Simulation summary

With scalar-relativistic r2SCAN, we obtain for a neutral V atom interacting with a neutral Pt atom in vacuum (lowest electronic state found) a highest occupied molecular orbital (HOMO) energy at r = 0.7 Å of -4.20 eV, a highest occupied molecular orbital (HOMO) energy at r = 0.8 Å of -3.77 eV, a highest occupied molecular orbital (HOMO) energy at r = 0.9 Å of -3.83 eV, a highest occupied molecular orbital (HOMO) energy at r = 1 Å of -4.12 eV, a highest occupied molecular orbital (HOMO) energy at r = 1.1 Å of -4.08 eV and a highest occupied molecular orbital (HOMO) energy at r = 1.2 Å of -3.47 eV. Calculations on a neutral He atom interacting with a neutral Ru atom in vacuum (lowest electronic state found) with scalar-relativistic r2SCAN yield a highest occupied molecular orbital (HOMO) energy at r = 1.3 Å of -3.45 eV, a highest occupied molecular orbital (HOMO) energy at r = 1.4 Å of -3.34 eV, a highest occupied molecular orbital (HOMO) energy at r = 1.5 Å of -3.23 eV, a highest occupied molecular orbital (HOMO) energy at r = 1.6 Å of -3.12 eV, a highest occupied molecular orbital (HOMO) energy at r = 1.8 Å of -4.15 eV and a highest occupied molecular orbital (HOMO) energy at r = 2 Å of -4.32 eV. With scalar-relativistic r2SCAN, we obtain for an isolated pair of neutral Mo and Os atoms (lowest electronic state found) a highest occupied molecular orbital (HOMO) energy at r = 0.8 Å of -4.57 eV, a highest occupied molecular orbital (HOMO) energy at r = 0.9 Å of -4.33 eV, a highest occupied molecular orbital (HOMO) energy at r = 1 Å of -4.21 eV, a highest occupied molecular orbital (HOMO) energy at r = 1.1 Å of -4.12 eV, a highest occupied molecular orbital (HOMO) energy at r = 1.2 Å of -3.75 eV and a highest occupied molecular orbital (HOMO) energy at r = 1.3 Å of -3.61 eV. With scalar-relativistic r2SCAN, we obtain for a neutral Be atom interacting with a neutral S atom in vacuum (lowest electronic state found) a highest occupied molecular orbital (HOMO) energy at r = 0.3 Å of -8.39 eV, a highest occupied molecular orbital (HOMO) energy at r = 0.35 Å of -8.04 eV, a highest occupied molecular orbital (HOMO) energy at r = 0.4 Å of -7.60 eV, a highest occupied molecular orbital (HOMO) energy at r = 0.45 Å of -7.18 eV, a highest occupied molecular orbital (HOMO) energy at r = 0.5 Å of -6.83 eV and a highest occupied molecular orbital (HOMO) energy at r = 0.6 Å of -6.30 eV. Calculations on a neutral K atom interacting with a neutral Au atom in vacuum (lowest electronic state found) with scalar-relativistic r2SCAN yield a highest occupied molecular orbital (HOMO) energy at r = 0.3 Å of -4.56 eV, a highest occupied molecular orbital (HOMO) energy at r = 0.35 Å of -4.22 eV, a highest occupied molecular orbital (HOMO) energy at r = 0.4 Å of -3.89 eV, a highest occupied molecular orbital (HOMO) energy at r = 0.45 Å of -2.72 eV, a highest occupied molecular orbital (HOMO) energy at r = 0.5 Å of -2.23 eV and a highest occupied molecular orbital (HOMO) energy at r = 0.6 Å of -2.82 eV. Calculations on a neutral Cu atom interacting with a neutral Zr atom in vacuum (lowest electronic state found) with scalar-relativistic r2SCAN yield a highest occupied molecular orbital (HOMO) energy at r = 2 Å of -3.62 eV and a highest occupied molecular orbital (HOMO) energy at r = 2.2 Å of -3.57 eV. Calculations on an isolated pair of neutral S and Co atoms (lowest electronic state found) with scalar-relativistic r2SCAN yield a highest occupied molecular orbital (HOMO) energy at r = 1.8 Å of -5.56 eV. With scalar-relativistic r2SCAN, we obtain for a neutral Ca atom interacting with a neutral Ir atom in vacuum (lowest electronic state found) a highest occupied molecular orbital (HOMO) energy at r = 0.7 Å of -2.56 eV, a highest occupied molecular orbital (HOMO) energy at r = 0.8 Å of -3.18 eV, a highest occupied molecular orbital (HOMO) energy at r = 0.9 Å of -3.31 eV, a highest occupied molecular orbital (HOMO) energy at r = 1 Å of -3.34 eV, a highest occupied molecular orbital (HOMO) energy at r = 1.1 Å of -3.31 eV and a highest occupied molecular orbital (HOMO) energy at r = 1.2 Å of -3.27 eV.